DFT results

| compound | space group | method | remark | energy of mixing from NaF and KF in the Fm-3m structure [meV/atom] |
|---|---|---|---|---|
| KNaF2 | P4/mmm | optB88-vdW | doubtful: the cell and its end members may not have kept one structure | 80.37 |